[transition-state theory on r2SCAN+rVV10] bare Cu(111), reaction Ru(dmpd)2 → C14H21Ru* + H* (by C-H scission; Ru(dmpd)2 = bis(2,4-dimethylpentadienyl)ruthenium) at a full inhibitor layer of butanethiol (bound by BuSH → C4H9S* + ½ H2; 6.1 per nm²), 1.48 nm² cell, gas at 10 Pa (remark: not checked against measurements; a surface atom is drawn up, over an unknown barrier; from a constrained structure, not a true saddle; with estimated vibrations): log10 of the prefactor of the reaction from the adsorbed state in s⁻¹ at 250 °C = 14.4, log10(k/s⁻¹) from the adsorbed state at 250 °C = -34.8